finite-field PBEsol predicts that those unreacted O-H bonds that were held in place (18 per cell) around the step O-H* + SiH2Cl2 → O-SiH2Cl* + HCl on hydroxylated α-Al2O3(0001) (15.3 bridging OH/nm²) (1.4 nm² cell) (remark: not checked against measurements; the product may have lower forms; each bond is taken as a local mode) has a summed infrared intensity of their stretches (after the step, field normal to the surface) of 100 km/mol. finite-field PBEsol predicts that those unreacted O-H bonds that were held in place (5 per cell) around the step O-Hf(OMe)3* → O-HfH(OMe)2* + H2C=O (earlier: Hf(OMe)4 monomer binds at O-H and loses OMe as MeOH) on α-cristobalite SiO2(101) with 4.9 single silanols per nm² (1.6 nm² cell) (remark: not checked against measurements; another conformer than in r2SCAN+rVV10; the product may have lower forms; each bond is taken as a local mode) has a summed infrared intensity of their stretches (after the step, field normal to the surface) of 252 km/mol.